crystal & case & method & remark & difference in gas-referenced transition-state energy between the covered and clean surfaces (covered − clean) [eV] \\
\hline
reaction Ru(cymene)(tmm)* → Ru(tmm)* + cymene* on Ru(0001) precovered with 1.9 tmm per nm² & 1.59 nm² cell, cymene: p-cymene, tmm: trimethylenemethane & rev-vdW-DF2 & this method missed its lab check on clean surfaces' barriers; DFT didn't follow the whole path; it binds differently on the clean surface; the clean surface's value is doubtful & 1.37 \\
NH₃* → NH₂* + H* on Cp-precovered Rh(211) (1.7 Cp/nm²) & lateral cell area: 1.78 nm² & rev-vdW-DF2 & this method missed its lab check on clean surfaces' barriers; the search may have missed a lower arrangement of the layer; the clean surface's cell may differ in width & 0.16 \\
reaction MoH2Cp2* → MoH2(cyclo[CCHCHCHCH])(Cp)* + H* on Mo(321) precovered with 1.8 (Cp) per nm² & lateral cell area: 1.67 nm² & r2SCAN+rVV10//rev-vdW-DF2 & the same calculation in rev-vdW-DF2 missed its lab check on clean surfaces' barriers & 1.37 \\
reaction Ir(EtCp)(cod)* + O* → Ir(EtCp)* + cyclo[CH(O)CH2CH2CHCHCH2CH2CH]* on Ir(111) precovered with 5.0 O per nm² & 1.61 nm² cell, cod: 1,5-cyclooctadiene & rev-vdW-DF2 & this method missed its lab check on clean surfaces' barriers; the clean surface's value is doubtful; DFT didn't follow the whole path; the clean surface's cell may differ in width; it binds differently on the clean surface & 2.09 \\